Compound, Case, Functional, Remark, "Intrinsic coercive field from the maximum slope of the switching path, forward [MV/cm]", "Intrinsic switching field from the maximum slope of the energy path, backward [MV/cm]"
charge-compensated Y/Ge co-doped polar orthorhombic Hf0.5Zr0.5O2 (Pca2_1) with Y on 6.25% and Ge on 3.12% of cation sites and vacancies on 1.56% of O sites, "stress-free, one quasi-random Zr15Hf14Y2GeO63 cell, uniform polarization reversal through the tetragonal structure", DFT-PBEsol, the same calculation in r2SCAN+rVV10 missed its lab check; real films switch at far lower fields, 8.5, 6.4
polar o-ZrO2 co-doped on the cation sublattice with Sc (3.12%) and Nb (3.12%), "stress-free, one quasi-random Zr30ScNbO64 cell, uniform polarization reversal with oxygen crossing the cation planes, through Pbcm", DFT (LDA), the same calculation in r2SCAN+rVV10 missed its lab check; real films switch at far lower fields, 14.3, 14.3
polar o-Hf0.5Zr0.5O2 co-doped on the cation sublattice with Gd (12.5%) and Ta (12.5%), "stress-free, one quasi-random Hf12Zr12Gd4Ta4O64 cell, uniform polarization reversal with oxygen crossing the cation planes, through Pbcm", r²SCAN+rVV10, this method missed its lab check; real films switch at far lower fields, 14.7, 15.4
"Hf0.5Zr0.5O2:Bi (Pca2₁, 12.5% cation-site substitution, 3.12% of O sites vacant for charge balance)", "stress-free, one quasi-random Hf14Zr14Bi4O62 cell, uniform polarization reversal with oxygen crossing the cation planes, through Pbcm", DFT-r2SCAN, the same calculation in r2SCAN+rVV10 missed its lab check; real films switch at far lower fields, 17.2, 15.3
polar orthorhombic (Pca21) Hf0.5Zr0.5O2 with Ca on 3.12% of the cation sites and compensating vacancies on 1.56% of the O sites, "(001) film at -3% biaxial strain, one quasi-random Zr16Hf15CaO63 cell, uniform polarization reversal through the tetragonal structure", r²SCAN+rVV10, this method missed its lab check; real films switch at far lower fields, 10.9, 8.5
wurtzite-structure Al0.67Sc0.33N with 12.5% of its cation sites occupied by B, "stress-free, one quasi-random Al26Sc16B6N48 cell, uniform polarization reversal through the layered hexagonal structure", DFT (LDA), the same calculation in r2SCAN+rVV10 missed its lab check; real films switch at far lower fields, 24.1, 24.8
"polar orthorhombic (Pca21) HfO2 with La on 6.25% of the cation sites, Ce on 3.12% of the cation sites and compensating vacancies on 1.56% of the O sites", "stress-free, one quasi-random Hf29La2CeO63 cell, uniform polarization reversal through the tetragonal structure", DFT (LDA), the same calculation in r2SCAN+rVV10 missed its lab check; the tetragonal structure is distorted; real films switch at far lower fields, 21.0, 8.9
polar orthorhombic (Pca21) ZrO2 with Ca on 3.12% of the cation sites and compensating vacancies on 1.56% of the O sites, "(001) film at +1% biaxial strain, one quasi-random Zr31CaO63 cell, uniform polarization reversal with oxygen crossing the cation planes, through Pbcm", DFT (LDA), the same calculation in r2SCAN+rVV10 missed its lab check; real films switch at far lower fields, 15.2, 15.2
polar orthorhombic (Pca21) HfO2 with Ce on 6.25% of the cation sites, "(111) film at 0% biaxial strain, one quasi-random Hf30Ce2O64 cell, uniform polarization reversal through the tetragonal structure", DFT-r2SCAN, the same calculation in r2SCAN+rVV10 missed its lab check; real films switch at far lower fields, 16.6, 16.4
charge-compensated Al/Sc co-doped polar orthorhombic HfO2 (Pca2_1) with Al on 6.25% and Sc on 6.25% of cation sites and vacancies on 3.12% of O sites, "stress-free, one quasi-random Hf28Al2Sc2O62 cell, uniform polarization reversal with the polar and spacer layers swapping roles", r²SCAN+rVV10, this method missed its lab check; real films switch at far lower fields, 11.8, 6.5
polar Pca2₁ phase of Hf0.5Zr0.5O2 with 6.25 cat.% Ti, "(001) film at +1% biaxial strain, one quasi-random Hf15Zr15Ti2O64 cell, uniform polarization reversal with oxygen crossing the cation planes, through Pbcm", DFT (LDA), the same calculation in r2SCAN+rVV10 missed its lab check; real films switch at far lower fields, 15.1, 15.3
"HfO2:Mn (Pca2₁, 6.25% cation-site substitution, 3.12% of O sites vacant for charge balance)", "stress-free, one quasi-random Hf30Mn2O62 cell, uniform polarization reversal through the tetragonal structure", DFT-r2SCAN, the same calculation in r2SCAN+rVV10 missed its lab check; real films switch at far lower fields, 14.3, 9.4